DFT results

* K2PbUBr8 [P2/m, No. 10]: r2SCAN+U other spins edge below the valence band top 0.06 eV, other spins edge above the conduction band bottom 1.11 eV
* CsNaWBr6 [P-31c, No. 163]: r2SCAN+U+rVV10 other spins edge below the valence band top 0.62 eV, other spins edge above the conduction band bottom 1.08 eV
* PbFCl-type EuBrF [P4/nmm, No. 129]: DFT-r2SCAN other spins edge below the valence band top 4.12 eV, other spins edge above the conduction band bottom 0.34 eV
* Ba2GdNpO6 [Fm-3m, No. 225]: r2SCAN+U other spins edge below the valence band top 1.71 eV, other spins edge above the conduction band bottom 0.58 eV
* CrP4O12 [C2/c]: r2SCAN+U other spins edge below the valence band top 0.26 eV, other spins edge above the conduction band bottom 2.91 eV
* C12H14N4NiO6 [P-1]: r2SCAN+rVV10 other spins edge below the valence band top 0.39 eV, other spins edge above the conduction band bottom 0.02 eV
* C18H34MnN4O14 [P-1, No. 2]: r2SCAN+rVV10 other spins edge below the valence band top 1.63 eV, other spins edge above the conduction band bottom 0.00 eV
* PdH2S4O14 [P21/c, No. 14]: r2SCAN+rVV10 other spins edge below the valence band top 0.67 eV, other spins edge above the conduction band bottom 3.15 eV
* MgV8(PO4)12 [P1]: r2SCAN+U other spins edge below the valence band top 1.02 eV, other spins edge above the conduction band bottom 0.14 eV
* V4O5F7 [P1, No. 1]: r2SCAN+U other spins edge below the valence band top 0.11 eV, other spins edge above the conduction band bottom 0.32 eV
* Cs4Nb3Si4O17 [C2/m]: DFT-r2SCAN other spins edge below the valence band top 3.72 eV, other spins edge above the conduction band bottom 0.16 eV
* Ca5CoO6 [C2/m, No. 12]: r2SCAN+U other spins edge below the valence band top 0.12 eV, other spins edge above the conduction band bottom 1.12 eV
* Al9CrO12(BO3)2 [P1, No. 1]: r2SCAN+U other spins edge below the valence band top 1.24 eV, other spins edge above the conduction band bottom 0.41 eV
* Eu(SO4)F [Pnma, No. 62]: DFT-r2SCAN other spins edge below the valence band top 0.15 eV, other spins edge above the conduction band bottom 3.83 eV
* SrVMoO6 [P1, No. 1]: r2SCAN+U other spins edge below the valence band top 1.95 eV, other spins edge above the conduction band bottom 0.24 eV
* CaNiCoF6 [P42nm, No. 102]: r2SCAN+U other spins edge below the valence band top 0.82 eV, other spins edge above the conduction band bottom 0.22 eV